Calculated properties

| crystal | system | functional | remark | result |
|---|---|---|---|---|
| BPSG with an atomic ratio B:P:Si = 3:2:14 (modeled as Si<sub>28</sub>B<sub>6</sub>P<sub>4</sub>O<sub>75</sub>) | reaction P=O + H2 → P(H)-OH of one molecule with one P=O bond, at one 1.45 Å bond picked as typical, with the attacked P bonded to O at 1.45, O at 1.56, O at 1.56 and O at 1.58 Å, and the double bond's O to 1 P | transition-state theory on r2SCAN+rVV10 | not checked against measurements; the glass is a bond-switching model; no tunnelling or back reaction | pre-exponential factor including the ZPE term at 900 °C (log10 of the value in s⁻¹) 12.6 |
| a-Al<sub>2</sub>SiO<sub>5</sub> | reaction Si-O + H2 → Si-H + H-O of one molecule with one Si-O bond, at one 1.61 Å bond picked for a low product, with the attacked Si bonded to 4 O, and the leaving O to 1 Si and 1 Al at an angle of 113° to the bond | transition-state theory on r2SCAN+rVV10 | not checked against measurements; a learned potential made the glass; other bonds change too; the highest of 2 saddles; no tunnelling or back reaction | pre-exponential factor including the ZPE term at 25 °C (log10 of the value in s⁻¹) 12.5; pre-exponential factor including the ZPE term at 400 °C (log10 of the value in s⁻¹) 12.1; pre-exponential factor including the ZPE term at 900 °C (log10 of the value in s⁻¹) 11.9 |